{"compound": "lone niobium adatom on suspended monolayer 1H-WSe2 with a tungsten monovacancy", "system": "at the preferred binding site", "method": "r²SCAN+rVV10", "z − z_mid, with z_mid the mid-plane of the sheet [Å]": 0.00, "Nb Bader charge [e]": 1.50, "shortest Nb-Se distance [Å]": 2.57, "shortest Nb-W distance [Å]": 3.29}
{"compound": "PtAl", "space_group": "No. 198", "system": "nitrogen displaced off-center from the platinum lattice site", "method": "RPBE + defect scattering theory", "remark": "not checked against measurements; only the initial slope, as a whole at.% may add far less; a host atom left its site as it relaxed", "specific residual resistivity (dilute limit) [μΩ cm per at.%]": 139}
{"compound": "bare Mo(110) versus amorphous HfO2 with 6.7 OH per nm²", "system": "initial uptake of tetrakis(dimethylamido)hafnium after the inhibitor pyridine (100 Pa; a layer with a one-molecule gap in each cell wherever it stays), precursor at 10 Pa", "method": "transition-state theory on rev-vdW-DF2//r²SCAN+rVV10 (no better than guessing on published processes)", "remark": "this method missed its lab check on sticking probabilities; first steps on ideal surfaces, not a film's selectivity; one patch of a glass that a learned potential made; this approach missed its lab check on selectivity; uptake on Mo(110) may be too high", "log10 of the Mo(110)/HfO2 uptake rate ratio at 150 °C": -13.7, "log10 of the Mo(110)/HfO2 uptake rate ratio at 250 °C": -13.0, "log10 of the Mo(110)/HfO2 uptake rate ratio at 350 °C": -12.3}
{"compound": "Zr3Al", "space_group": "No. 221", "system": "Al interstitial, interstitial void site, not a split interstitial, lowest-energy configuration found", "method": "RPBE + dilute-defect thermodynamics with r²SCAN vibrations", "remark": "not checked against measurements", "base-10 logarithm of the equilibrium number of defects per lattice site at 400 °C in the stoichiometric compound": -23.8, "log10 of the equilibrium defect concentration per lattice site at 400 °C with 0.2 at.% excess Al": -21.9, "log10 of the equilibrium defect concentration per lattice site at 400 °C with 0.2 at.% excess Zr": -25.6}